Computed values

compound	symmetry	system	method	remark	result
Al in place of Cu at a Σ5 symmetric tilt grain boundary in FCC Cu (boundary plane (310), tilt axis [001])	-	uniaxial tensile strain along the GB normal at 0 K with fixed transverse dimensions, one aluminum atom per 0.20 nm² of GB, bicrystal of 40 sites, 3.6 Å wide at its narrowest, 12 Å between GBs	DFT-r2SCAN	not checked against measurements; usually a few % past an instability	theoretical tensile strength (peak normal stress) 19.2 GPa
Mo	Im-3m	ordered alloy with Sb substituting for 1 of 16 Mo atoms, uncharged Mo₁₅Sb ordered cell, symmetry Pm-3m, pulled along [100] under uniaxial stress	RPBE	not checked against measurements; earlier instabilities weren't tested	ideal tensile strength σ_ideal at the first Cauchy stress maximum 20.4 GPa; nominal tensile strain at the stress maximum 12.5 %; Δσ_ideal/σ_ideal(pure host) -25.4 %
ZnS	P6₃mc	wurtzite-type, stretched along [10-10] with transverse and shear stresses relaxed to zero	DFT-PBEsol	the same calculation in r2SCAN missed its lab check	ideal tensile strength σ_ideal at the first Cauchy stress maximum 12.5 GPa
ZrSi₂	Cmcm	C49, cell axes c < a < b, [001] tensile loading with transverse stresses relaxed to zero	DFT-PBEsol	the same calculation in r2SCAN missed its lab check; in r2SCAN an instability sets in before the peak	ideal tensile strength σ_ideal at the first Cauchy stress maximum 25.9 GPa
ZnO	P6₃mc	hexagonal wurtzite, uniaxial [0001] tension superimposed on a constant hydrostatic tensile preload of 2 GPa, other stresses relaxed, stress and strain zeroed after preloading	HSE06 on r²SCAN geometries	not checked against measurements	estimated ideal tensile strength σ_ideal at the r2SCAN peak-stress strain 23.4 GPa
TiB₂	P6/mmm	AlB₂-type phase, stretched in the [2-1-10] direction under uniaxial stress conditions	RPBE	the same calculation in r2SCAN missed its lab check; in r2SCAN an instability sets in before the peak	ideal tensile strength σ_ideal at the first Cauchy stress maximum 69.6 GPa
Ru	P6₃/mmc	ordered alloy with Te substituting for 1 of 16 Ru atoms, Ru₁₅Te (P-6m2), uncharged cell, stretched in the [0001] direction with all other strains free to relax	DFT-PBEsol	not checked against measurements; earlier instabilities weren't tested; the pure host has one before its peak	ideal tensile strength σ_ideal at the first Cauchy stress maximum 35.8 GPa; nominal tensile strain at the stress maximum 12.5 %; Δσ_ideal/σ_ideal(pure host) -24.9 %
W	Im-3m	ordered alloy with V substituting for 1 of 16 W atoms, uncharged W₁₅V ordered cell, symmetry Pm-3m, pulled along [100] under uniaxial stress	RPBE	not checked against measurements; earlier instabilities weren't tested	ideal tensile strength σ_ideal at the first Cauchy stress maximum 28.0 GPa; nominal tensile strain at the stress maximum 15 %; Δσ_ideal/σ_ideal(pure host) 2.1 %
Al₃Sc	Pm-3m	L12 phase, under P = 8 GPa, tensile loading along [111], remaining stress components relaxed, stress and strain referred to the hydrostatically compressed state	RPBE	not checked against measurements	ideal tensile strength σ_ideal at the first Cauchy stress maximum 22.4 GPa; nominal tensile strain at the stress maximum 32.5 %
GaAs	F-43m	ordered alloy with Sn substituting for 1 of 8 Ga atoms, Ga₇SnAs₈ (F-43m), uncharged cell, stretched in the [111] direction with all other strains free to relax	DFT-r2SCAN	not checked against measurements; earlier instabilities weren't tested	ideal tensile strength σ_ideal at the first Cauchy stress maximum 10.9 GPa; nominal tensile strain at the stress maximum 16.4 %; Δσ_ideal/σ_ideal(pure host) -17.0 %
ZrAl3	I4/mmm	D023 structure, in tension along [110], other stresses relaxed	DFT-r2SCAN	this method missed its lab check	ideal tensile strength σ_ideal at the first Cauchy stress maximum 18.5 GPa; ideal strength to Young's modulus ratio 0.075
NiAl₃	Pnma	Fe3C-type structure (c < a < b), uniaxial tension along [001]	DFT-PBEsol	the same calculation in r2SCAN missed its lab check	ideal tensile strength σ_ideal at the first Cauchy stress maximum 9.88 GPa